Q: What does r2SCAN+D3(BJ) give for trigonal Bi2Se (P-3m1, No. 164) ([11-20], [1-100] shear strain component = +1.5%) (remark: doubtful: the k-mesh, or the interpolation on it, may be too coarse)?
A: The average distance from each atom to its closest neighbor is 2.966 Å, the shortest bond length from Se to its first coordination sphere is 2.891 Å and the distance from Se to its farthest first-shell neighbor is 3.095 Å.

Task: estimate the r2SCAN meta-GGA result for orthorhombic ordered Hf0.2Ti0.8N (Immm, No. 71) (uniaxial strain ∥ [010]: +1%, transverse dimensions constant).
Answer: average distance from each atom to its closest neighbor 2.132 Å, shortest bond length from Ti to its first coordination sphere 2.111 Å and distance from Ti to its farthest first-shell neighbor 2.202 Å

Q: What does r2SCAN meta-GGA give for monoclinic Cs2SrSnGeTe4 (Cm, No. 8) (lattice fixed to that of Cs2SrSnGeSe4)?
A: The average distance from each atom to its closest neighbor is 2.996 Å and the mean radius of the first coordination shell around the tellurium site is 2.879 Å.

Task: estimate the r2SCAN meta-GGA result for rhombohedral ordered Sc0.25Al0.75N (R3m, No. 160) (lattice fixed to that of GaAl3N4).
Answer: average distance from each atom to its closest neighbor 1.867 Å and ⟨d_NN⟩ (Sc site, 4-fold coordination) 2.006 Å

Task: estimate the HSE06 hybrid DFT result for tetragonal BaZrN2 (P4/nmm, No. 129) (uniaxial strain ∥ [001]: +3%, transverse dimensions constant).
Answer: average distance from each atom to its closest neighbor 2.272 Å, shortest bond length from N to its first coordination sphere 2.001 Å and distance from N to its farthest first-shell neighbor 2.209 Å

Task: estimate the r2SCAN meta-GGA result for trigonal Pt2Ni3Pb4 (P3m1, No. 156) (lattice fixed to that of Pt2Ni3Sn4).
Answer: average distance from each atom to its closest neighbor 2.586 Å and mean radius of the first coordination shell around the lead site 2.704 Å

Q: What does DFT (PBEsol) give for Co5Ni4 (I4/mmm) (+1.5% shear strain between [001] and [110])?
A: The average distance from each atom to its closest neighbor is 2.424 Å, the shortest bond length from Ni to its first coordination sphere is 2.424 Å and the distance from Ni to its farthest first-shell neighbor is 2.480 Å.

Q: What does r2SCAN meta-GGA give for tetragonal Ti2Si (I4/mcm, No. 140) (lattice fixed to that of Ti2Ge)?
A: The average distance from each atom to its closest neighbor is 2.619 Å and the ⟨d_NN⟩ (Si site, 10-fold coordination) is 2.636 Å.

Task: estimate the DFT (PBEsol) result for Co3PdNi4 (C2/m) (+2% biaxial strain in the (100) plane, other dimensions held).
Answer: average distance from each atom to its closest neighbor 2.456 Å, shortest bond length from Pd to its first coordination sphere 2.548 Å and distance from Pd to its farthest first-shell neighbor 2.592 Å

Task: estimate the r2SCAN meta-GGA result for rhombohedral ZrGeO4 (R-3m, No. 166) (lattice fixed to that of ZrHfO4).
Answer: average distance from each atom to its closest neighbor 2.148 Å and ⟨d_NN⟩ (Ge site, 8-fold coordination) 2.153 Å

Q: What does r2SCAN meta-GGA give for orthorhombic YNi2P2 (Fddd, No. 70) (lattice fixed to that of YNi2B2)?
A: The average distance from each atom to its closest neighbor is 2.117 Å and the ⟨d_NN⟩ (P site, 4-fold coordination) is 2.031 Å.

Q: What does r2SCAN meta-GGA give for rhombohedral Sc3Ti5N8 (R-3m, No. 166) (uniaxial strain ∥ [1-100]: +2%, transverse dimensions constant)?
A: The average distance from each atom to its closest neighbor is 2.152 Å, the shortest bond length from Sc to its first coordination sphere is 2.212 Å and the distance from Sc to its farthest first-shell neighbor is 2.234 Å.